r2SCAN+rVV10 gives the band of the antisymmetric deformation of GeH3 bonded to Sn (mixed with the antisymmetric deformation of GeH3 bonded to Si; 2 modes per cell) at the reacting site after the step Ge2H6(g) → GeH3* + GeH3* (at the two atoms of one dimer (bare Si and bare Sn)) on otherwise H-covered Si(001)-2×1 (2.4 nm² cell) (remark: the product may have lower forms) a mean harmonic wavenumber weighted by IR intensity of 877 cm-1 and a harmonic freq. (deuterated, H → D) of 624 cm-1.
DD-r2SCAN + one-dimensional multiphonon theory with HSE06 coupling gives an Ir substitutional on Ga in ZB gallium arsenide (μ_tot(q = 0) = 2 μB, μ_tot(q = -1) = 3 μB) (remark: the spin is unsure; the carrier changes its orbital on the way; other routes probably dominate; such values missed their lab check badly, and real capture can be far faster) a σn (direct multiphonon, 300 K, q = 0) of 3.6e-19 cm².
r2SCAN+rVV10 predicts that Mg-Ti co-doped wurtzite AlN with 8.33% Mg and 8.33% Ti on the cation sites (ε = +1% (biaxial), (0001) film, Al40Mg4Ti4N48 SQS supercell, collective wurtzite-to-wurtzite inversion via the layered-hexagonal geometry) (remark: not checked against measurements) has an activation barrier for ferroelectric switching of 248.3 meV per formula unit, a ΔE between final and initial polarization states, E_final − E_initial, with dopants kept on their original sites of 5.6 meV per formula unit and a half the switched polarization along c of 123.8 μC/cm².
LDA gives perovskite BaTiO3 with 1 Bi for Ba and 1 Sc for Ti in 8 formula units (one quasi-random cell, stress-free, space group R3m, pseudocubic axes a ≤ b ≤ c) (remark: not checked against measurements; the cell is polar, so this may be a frozen ferroelectric's response; includes local shifts around the defects) an ionic polarisation using formal charges of 26.0 μC/cm².
PBEsol ΔSCF on HSE06 geometries predicts that a Ga atom (bonded to 4 O at 1.82 to 1.89 Å; 3.3 Å from the defect's centre; 0.5 Å into the amorphous Al2O3 from the interface) at an O vacancy with added 2 H (charge +4; 2.5 Å into the β-Ga2O3 from the interface) in a stack of amorphous-Al2O3/β-Ga2O3(-201) stack (remark: atoms' shifts narrowly missed their lab check; one small model of the interface; the glass has partly ordered; includes a wider rearrangement of the stack; atoms move off their sites; the passivant doesn't stay bonded at the defect) has a Ga 2p chemical shift relative to the same atom in the absence of the defect of 1.40 eV, an initial-state Ga 2p binding energy shift relative to the same atom in the defect-free structure of 1.39 eV and a contribution of final-state screening to the gallium 2p XPS shift compared with the same atom without the defect of 0.01 eV.
r2SCAN+rVV10 gives NaTaO3 in its perovskite form ((110)-oriented film under 0% biaxial strain, space group P-1) (remark: not checked against measurements) an average Na bond length of 2.521 angstrom, a shortest Na bond length of 2.362 angstrom, an effective number of neighbours coordinating sodium of 7.8, a maximum displacement of sodium atoms from their ideal sites of 0.16 angstrom, an average Ta bond length of 1.979 angstrom and a shortest Ta bond length of 1.977 angstrom.
r2SCAN gives chromium impurity at the CSL Σ3 (112)[1-10] symmetric tilt boundary in face-centred cubic rhodium (solute coverage of one atom per 0.71 nm²) (remark: only its sign was checked against measurements) a Rice-Wang strengthening energy per solute atom (positive = strengthening, negative = embrittling), solute in its most stable site on either fracture surface of -0.27 eV and a solute-induced change in work of separation, with the solute at its most stable site on either fracture surface of -0.06 J/m2.
RPBE gives Ag at the coincidence boundary between Cu (111) and Mo (110) (one solute per 1.11 nm² of interface, lattice-matched at 10:8 surface cells with a 5.3° twist, mismatch strain of 0.3% and -1.7% taken up by Mo) (remark: the same calculation in r2SCAN missed its lab check; an idealized interface, with no sites tried inside the Mo; the conductor would break within itself first) a ΔW_sep per solute atom (Rice-Wang), solute on the Mo fracture surface, negative for embrittlement of -0.54 eV.